Compound & Symmetry & Theory & Magnetization M [μ_B/atom] \\
\hline
NiPt3P8 & R-3 & r²SCAN & 0.00 \\
Pb2Sb2Si2O9 & P21/c & r²SCAN & 0.00 \\
scandium borate & R32 & r²SCAN & 0.00 \\
KSn2N2 & R-3m & r2SCAN+rVV10 & 0.00 \\